Cu₂K₂SnTe₄ [No. 72] was studied in r2SCAN+rVV10, where its atomic volume equals 31.0 Å3/atom.

LaCu5Si3 [Cmcm] was studied in r²SCAN, where its atomic volume equals 15.2 Å3/atom.

Within r2SCAN+rVV10, Nb₉RhSe₂₀ [No. 2] is found to have an atomic volume of 22.3 Å3/atom.

Within r2SCAN+rVV10, CaBi2O4 [C2/m] is found to have an atomic volume of 16.9 Å3/atom.

Within r²SCAN, I₂Se₂V [No. 12] is found to have an atomic volume of 31.5 Å3/atom.

Ga₂Se₂SrTe₂ [No. 66] was studied in r2SCAN+rVV10, where its atomic volume equals 29.9 Å3/atom.

Within r²SCAN, AlCuLi₂O₄ [No. 10] is found to have an atomic volume of 8.3 Å3/atom.

Within r²SCAN, C₂₇HoN₂₇Ti₅₃ [No. 1] is found to have an atomic volume of 9.9 Å3/atom.

Within r²SCAN, As₂BCs₃ [No. 15] is found to have an atomic volume of 39.7 Å3/atom.

Within HSE, Li₅Ni₅O₁₂Sn₂ [No. 5] is found to have an atomic volume of 9.3 Å3/atom.

wurtz-stannite Ag₂CdS₄Si was studied in r2SCANh, where its atomic volume equals 22.2 Å3/atom.

C₃Ti₅V [No. 12] was studied in r²SCAN, where its atomic volume equals 12.8 Å3/atom.

AuGeY₂ [No. 38] was studied in r²SCAN, where its atomic volume equals 23.8 Å3/atom.

Within r2SCAN+rVV10, K2SnSe3 [Cmce] is found to have an atomic volume of 29.3 Å3/atom.

Within r2SCAN+rVV10, GeK₂Se₃ [No. 2] is found to have an atomic volume of 30.7 Å3/atom.

Within r2SCAN+rVV10, Al₂CuV [No. 123] is found to have an atomic volume of 13.5 Å3/atom.

KO₁₆ReSn₁₁Sr₃ [No. 1] was studied in r²SCAN, where its atomic volume equals 18.7 Å3/atom.

Within GGA-PBEsol, Ni₃Si₄Zr₂ [No. 64] is found to have an atomic volume of 13.4 Å3/atom.

Nb3Se4S2 [C2/m] was studied in r2SCAN+rVV10, where its atomic volume equals 21.3 Å3/atom.

Sc24Ge7N16S [P-6m2] (no spin) was studied in r²SCAN, where its atomic volume equals 13.9 Å3/atom.

BaRhSb₂ [No. 63] was studied in GGA-PBEsol, where its atomic volume equals 26.5 Å3/atom.

Mg₅Zn₆ [No. 156] was studied in r²SCAN, where its atomic volume equals 17.1 Å3/atom.

Cd₂CuGaS₃Se [No. 8] was studied in r²SCAN, where its atomic volume equals 22.6 Å3/atom.

Within r2SCAN+rVV10, ZnGeBiAs [R3m] is found to have an atomic volume of 26.4 Å3/atom.

Al₂ZnZr [No. 123] was studied in r2SCAN+rVV10, where its atomic volume equals 16.6 Å3/atom.

gallium antimonate [No. 65] was studied in HSE, where its atomic volume equals 10.8 Å3/atom.

Within r²SCAN, Mo2P3 [C2/m] is found to have an atomic volume of 15.5 Å3/atom.

HfN₆Sr₇ [No. 60] was studied in r²SCAN, where its atomic volume equals 20.1 Å3/atom.

Within r²SCAN, Bi₆O₁₂Te [No. 148] is found to have an atomic volume of 15.7 Å3/atom.

Al₇O₂₄VY₈ [No. 2] was studied in r2SCAN0, where its atomic volume equals 10.2 Å3/atom.

Within HSE, BaSr3Sn4O12 [Pm] is found to have an atomic volume of 13.4 Å3/atom.

Within r²SCAN, GaMnV₆ [No. 123] is found to have an atomic volume of 13.2 Å3/atom.